Calculated properties

cubic perovskite SrSiO$_3$
functional: DFT (r2SCAN)
bulk/shear modulus ratio: 1.40
speed of sound (longitudinal): 8.98 km s⁻¹
transverse acoustic velocity: 5.43 km s⁻¹
average speed of sound: 6.00 km s⁻¹
Debye temperature: 835 K
κ$_{min}$: 2.4 W m-1 K-1

PuNp$_2$K$_3$Se$_6$ (C2/m)
functional: r2SCAN+rVV10
conduction-band effective mass at 8° from the a axis: 5.3 m₀
conduction-band effective mass along b: 18 m₀
electron effective mass along a direction 8° from the reciprocal axis c*: 31 m₀

BaRhSb (P21/c)
functional: r2SCAN+rVV10
first-neighbor distance r(Rh–Sb): 2.56 Å
first-neighbor distance r(Ba–Rh): 3.04 Å

Sb$_3$Te$_2$S (P$\bar{3}$m1)
functional: r2SCAN+rVV10
CIE 1976 lightness: 83
color coordinate a*: 0.00
colour coordinate b*: -4
C* (CIELAB color): 4

HfTiFeCo (F-43m)
functional: DFT (r2SCAN)
site-projected magnetic moment of Hf: -0.26 μ_B
site-projected magnetic moment of Ti: -0.63 μ_B
site-projected magnetic moment of Fe: 1.42 μ_B
site-projected magnetic moment of Co: 1.29 μ_B

Ga$_2$In$_6$Ca (C2/m)
functional: DFT (r2SCAN)
E$_{form}$: -0.13 eV per atom

CaMo$_2$O$_{11}$Se$_2$ (P$\bar{1}$)
functional: r2SCAN+rVV10
conduction-band effective mass at 5° from the a axis: 3.0 m₀
m$_e$* at 2° from the (010) plane normal: 28 m₀
m$_e$* along c: 32 m₀

Ni$_2$LaSi (Cmcm)
functional: DFT (r2SCAN)
small-sphere absorption in water over the 400–700 nm range: 19 μm²/μm³
small-sphere absorption in water over the 700–1350 nm range: 6.3 μm²/μm³

Ag$_2$Cs$_3$F$_9$ (P$\bar{3}$m1)
functional: DFT (r2SCAN)
magnetic moment per atom: 0.00 Bohr magnetons per atom

GaRu$_2$Ge (P4/mmm)
functional: DFT (r2SCAN)
mean Bader charge on ruthenium atoms: -0.49 e
mean Bader charge on gallium atoms: 0.56 e
mean Bader charge on germanium atoms: 0.42 e

InPd$_6$Ta (P4/mmm)
functional: DFT (r2SCAN)
real part of the dielectric function at 633 nm: 6.1
ε$_2$ at 633 nm: 36

CuRhY$_2$ (Amm2)
functional: DFT (r2SCAN)
bandwidth of hyperbolic dispersion: 0.00 eV
average interband dielectric loss factor ε″ over the 800–2500 nm band: 33